First-principles data

DFT-LDA gives Fe2Ir (C2/m) a density of states within about 0.2 eV of the Fermi level of 1.135 states/eV per atom, a spin polarisation near the Fermi level of -5.84 % and a largest spin moment on one atom of 2.517 μB.
HSE03 predicts that monoclinic La2SiGe (No. 11) has a volume of 26 Å³/atom.
MS1 predicts that Ag2Cr2SiS6 (C2/m) (remark: not the ground state) has a hole mass (harmonic mean over directions) of 1.041 m_e and a largest spin moment on one atom of 2.913 μB.
HISS gives tetragonal Ni4Ti7La (No. 119) (middle pair) a density of states within about 0.4 eV of the Fermi level of 0.775 states/eV per atom.
DFT (PBEsol) gives a neutral missing Zr atom in a sheet of ZrHf2S4Se2 (36-atom cell, from the pure elements) a formation energy of 7.4 eV.
MACE-MPA-0+D3(BJ) (machine-learned potential) gives a neutral Li interstitial defect in monoclinic AlGa7P8 (No. 8) (32-atom cell, from the pure elements) a formation energy of -0.2 eV.
DFT (PBEsol) predicts that a (110) slab of cubic InCuAgMg (No. 216) (9.2 Å film) (remark: doubtful) has a density of states within about 0.2 eV of the Fermi level of 0.283 states/eV per atom.
HSE06 hybrid DFT gives a (101) slab of tetragonal CuScOS (No. 129) (13.2 Å film) a calculated smallest direct gap of 2.617 eV.